crystal; symmetry; case; method; remark; result; experiment
In2Ga2SSe3; P3m1; -3% biaxial strain in the (0001) plane, other dimensions held; MACE-MPA-0+D3(BJ) (machine-learned potential); -; "total energy per atom referenced to zero strain 16.80 meV per atom; avg. in-plane stress (+ = tension) -3.535 GPa"; -
AlBNP; P-6m2; uniaxially strained by +3% along [11-20], zero transverse strain; RPBE+D3; -; "total energy per atom referenced to zero strain 16.28 meV per atom; tension-positive uniaxial stress 11.85 GPa"; -
BiRuTi2O6; R3; at a pressure of 5 GPa; PBEsol; -; density of states N(E) averaged over approximately EF ± 0.2 eV 0.322 states/eV per atom; -
K2TaSbO6; Fm-3m; -; PBEsol; without LO-TO splitting; ω_max(Γ) 868 cm-1; -
ordered InSe0.75S0.25; Cm; -; PET-OMat-S+D3(BJ) (machine-learned potential); -; cell volume per atom 29 A^3/atom; -
TiGeO4; P21/c; -4.5% uniaxial strain along [100], other dimensions held; HSEsol; -; calculated minimum direct band gap 3.320 eV; -
SrCaScTcO6; F-43m; -; PBEsol; -; density of states N(E) averaged over approximately EF ± 0.2 eV 0.494 states/eV per atom; -
W3NbSe2Te6; Pm; -; PBE+D3(BJ); -; cell volume per atom 24 A^3/atom; -
Ta2Si3C5; I-4m2; (001) biaxial strain, ε∥ = +1.6%, ε⊥ = 0; PBEsol; -; "average nearest-neighbor distance ⟨dNN⟩ 1.967 Å; shortest center-to-vertex distance in the Ta coordination polyhedron 2.076 Å; distance from tantalum to the furthest atom in its first coordination sphere 2.089 Å"; -
WCo2Al; Fm-3m; spins antiparallel between neighbouring (001) planes; PBEsol; -; cell volume per atom 12 A^3/atom; -
zincblende boron phosphide; F-43m; -2% strain applied along the [110] axis; PBE; -; "ρ 3.000 g cm⁻³; average nearest-neighbor distance ⟨dNN⟩ 1.950 Å; shortest center-to-vertex distance in the B coordination polyhedron 1.950 Å; distance from boron to the furthest atom in its first coordination sphere 1.967 Å; average lateral strain 0.225 %"; unstrained BP (cubic, F-43m): density = 2.97 g/cm³
SnGeHf2O6; -; atomically thin sheet; PBE0@PBE; doubtful; conduction band minimum below the vacuum level 1.9 eV; -
VRh2Sn; I4/mmm; +1% biaxial strain in the (001) plane, other dimensions held; SCAN; -; "density of states N(E) averaged over approximately EF ± 0.2 eV 0.681 states/eV per atom; Fermi-surface average of vF 3.154 10⁵ m/s; spin polarisation in the vicinity of the Fermi level 59.99 %; largest single-site spin moment (m_max) 1.678 μ_B; total energy per atom referenced to zero strain 3.606 meV per atom; avg. in-plane stress (+ = tension) 4.137 GPa"; -
ordered Si0.5Sn0.5; Pmma; -; PBEsol; -; cell volume per atom 27 A^3/atom; -
marcasite-type ruthenium diphosphide; Pnnm; uniaxially strained by +3% along [100], zero transverse strain; r2SCAN; without LO-TO splitting; ω_max(Γ) 487 cm-1; -
cubic barium titanate; -; -; GW (G0W0 from PBEsol); -; calculated E_gap 3.2 eV; band gap = 3.41 eV (thermal gap from high-temperature equilibrium conductivity (above 600 C), conductivity minimum vs PO2)